Simulation summary

[r2SCAN+rVV10 with HSE06 band edges] K₄GeSe₄ (space group P4̄3n, #218), Tb_K defect, atomic position 24i: 0.09, 0.35, 0.87: unpaired electrons outside 4f shells (charge +2) = 0.00, unpaired electrons outside 4f shells (charge +1) = 1, unpaired electrons outside 4f shells (charge 0) = 0.00, unpaired electrons outside 4f shells (charge -2) = 0.00
[DFT-HSE06] carbon, Zrᵢ diffusion, diamond-cubic, neutral (remark: r2SCAN's barrier changed by +0.37 eV from the smaller supercell to the larger, so it may not be converged in the cell's size; r2SCAN's value in the smaller cell, where this and the later corrections are taken, differs from the larger cell's by 0.34 eV): migration barrier (in all three dimensions) = 3.29 eV